Simulation summary

- GaBAs₂ (P3m1), Zn replacing Ga, 1 in 9: PBEsol+U calculated energy of the lowest unoccupied state relative to the highest occupied state 0.000 eV
- Ru₂WNbO₈ (Pmmm), neutral missing Ru atom (site 1 of 2), 36-atom cell, from the pure elements: GGA-PBEsol energy of formation 0.46 eV
- VZnO₃ (P1̄): PET-OMat-S (machine-learned potential) bulk modulus B 67 GPa
- Co₇LiMn₄Si₄ (Amm2), middle pair: HSE D(E) averaged from about 0.4 eV below to about 0.4 eV above E_F 0.204 states/eV per atom, spin polarisation of the electronic states near the Fermi level 38.13 %, net spin magnetization integrated over the cell 43.98 μB, largest atomic spin magnetic moment 3.700 μB
- MnAgCuSiS₄ (I4̄): SevenNet-0 (machine-learned potential) speed of sound (shear waves, polycrystal) 2.032 km/s, Debye temperature from elastic constants 251.6 K
- Sn₂Sc₆O (P3̄m1), (0001) surface, 20.4 Å film: GGA-PBEsol D(E) averaged from about 0.2 eV below to about 0.2 eV above E_F 1.248 states/eV per atom
- Hf₆C₅O (C2/m): HSE D(E) averaged from about 0.4 eV below to about 0.4 eV above E_F 0.159 states/eV per atom
- Sn₂NaKCl₆ (R3), neutral missing Cl atom (site 2 of 2), 40-atom cell, from the pure elements: HSE (remark: doubtful: it includes the strain energy of another functional's geometry) energy of formation 3.25 eV
- BiRuAs (P2₁/c), (001) surface, 9.0 Å film: HSE vacuum work function 4.57 eV
- Hg5Se3Te2 (Imm2): GGA-PBEsol formation enthalpy -0.18 eV per atom
- InCaBr₃ (Cmcm): HSE atomic volume 33.8 Å³/atom
- Ge₂Bi₂S₂Te₃ (R3m), neutral missing Te atom (next to 3 Ge), 36-atom cell: r2SCAN+rVV10 average outward movement of the atoms coordinating the defect site 0.071 Å, maximum change in position of a host atom 0.509 Å
- Ga₂Mg₂Ca₂Sr (R3̄m), (112̄0) surface, 12.1 Å film: GGA-PBEsol vacuum work function 3.40 eV
- Nb₃Ta₂HfN₆ (P6̄m2), neutral Hf on the Ta site, 48-atom cell, from the pure elements: AM05 (remark: doubtful: it includes the strain energy of another functional's geometry) energy of formation -1.08 eV
- InGaAl₆As₆BiSb (Cm): HSE calculated energy band gap 0.61 eV
- Y₄N₂Te₃ (C2/m), (010) surface, 4.0 Å film: AM05 ionisation energy 5.32 eV
- RhYMg (Pnma), Ag replacing Mg, 1 in 8: MACE-MPA-0 (machine-learned potential) substitution energy 0.29 eV
- V₂Ta₃C₅ (R3̄m), neutral missing C atom (next to 6 V), 40-atom cell, from the pure elements: r²SCAN energy of formation -0.29 eV
- Al2PSb (I-42d), (110) surface, 4.1 Å film: HSE12 calculated energy band gap 2.73 eV
- Cu₁₀NiCo₅ (Amm2): r²SCAN mass per unit volume 9.049 g/cm3, nearest-neighbor distance averaged over all atoms 2.435 Å, a-axis lattice constant 4.935 Å, lattice parameter b 7.467 Å, cell parameter along the c axis 9.848 Å, average nearest-neighbor distance around Ni (CN = 12) 2.522 Å
- ordered Mg₀.₈Zn₀.₂Se (R3m): HSE calculated energy band gap 3.01 eV
- Tl₂YNaCl₆ (R3̄): r2SCAN-L calculated largest spacing between adjacent energy levels near the Fermi level 4.484 eV, calculated energy of the lowest unoccupied state relative to the highest occupied state 4.484 eV
- GaNbHf₂, (110) surface slab, about 7 Å thick, with Al for the outermost Ga: GGA-PBEsol D(E) averaged from about 0.2 eV below to about 0.2 eV above E_F 1.060 states/eV per atom
- Sn4S7Te (Pm), neutral Sn-on-S antisite (site 4 of 7), 24-atom cell, from the pure elements: optB86b-vdW (remark: doubtful: it includes the strain energy of another functional's geometry) energy of formation 1.24 eV